RhZr2(101) surface (I4/mcm, #140), 6.3-Å-thick slab
functional: r2SCAN+SOC
DOS within ~0.2 eV of EF: 1.206 states/eV per atom

ZrVN2 (R-3m)
functional: DFT-r2SCAN
DOS within ~0.2 eV of EF: 0.489 states/eV per atom
mean magnitude of the group velocity on the Fermi surface: 4.255 10⁵ m/s